DFT results

| crystal | symmetry | system | method | result |
|---|---|---|---|---|
| CuHfSc₂ | No. 123 | under uniaxial strain of +1% in the [001] direction, other dimensions fixed | PBEsol | density of states within about 0.2 eV of the Fermi level 1.019 states/eV per atom; mean Fermi velocity 2.806 10⁵ m/s; energy relative to the unstrained cell 0.760 meV/atom; uniaxial stress, positive in tension 1.271 GPa |
| Al₅MoSc₂ | No. 107 | - | MS-PBEl | density of states within about 0.2 eV of the Fermi level 0.441 states/eV per atom |
| CoSi | P21/c | - | vdW-DF-cx | density of states within about 0.2 eV of the Fermi level 0.171 states/eV per atom |
| ordered Ba₀.₇₅Sr₀.₂₅ | No. 187 | - | r2SCAN | density of states within about 0.2 eV of the Fermi level 1.512 states/eV per atom; Drude plasma energy (mean over directions) 1.750 eV; Drude plasma energy (in the basal plane) 1.680 eV; Drude plasma energy (along c) 1.884 eV; resistivity times mean free path, ρλ (mean over directions) 38.68 10⁻¹⁶ Ω m²; resistivity times mean free path, ρλ (in the basal plane) 42.32 10⁻¹⁶ Ω m² |